Task: estimate the DFT-HSE06 result for Mn on the Al site in AlN (charge -1, spin 5/2, about C3v symmetry, nucleus: Al with 4 N at 1.89 Å, 4.99 Å from the atom with the most spin) (remark: the isotropic part lacks core polarization).
Answer: isotropic component of the aluminum-27 hyperfine interaction 1.29 MHz and b(²⁷Al) = (A∥ − A_iso)/2 0.25 MHz